First-principles data

ωB97X-D3(BJ) run on gaseous Zr(GeH3)Cl3⁺, doublet, rearranged, cation of: trichloro(germyl)zirconium finished: Zr–Ge distance = 2.857 angstrom, closest Zr-Cl distance = 2.277 angstrom